Crystal & System & Method & Remark & Common logarithm of the reaction probability per surface collision from the gas phase at 300 °C, layer blocking not included \\
\hline
N$_2$H$_4$* decomposition to NH$_2$NH* + H* over Ru(0001) in the presence of coadsorbed ethylcyclopentadienyl (EtCp) at 1.9 nm⁻² & periodic surface cell of 1.59 square nanometres & harmonic transition-state theory on optB88-vdW//rev-vdW-DF2 & the same calculation in rev-vdW-DF2 missed its lab check on clean surfaces' barriers; any barrier to entering the layer is left out & -0.5 \\
the reaction MoO2Br2* → MoOBr2* + O* on Mo(110) precovered with 6.2 O per nm² & 1.12 nm² cell & harmonic transition-state theory on optB88-vdW//rev-vdW-DF2 & the same calculation in rev-vdW-DF2 missed its lab check on clean surfaces' barriers; the layer rearranges into a higher form than its reference, and a lower one may exist; may be too fast, as any rise to the separated fragments isn't counted & 0.0 \\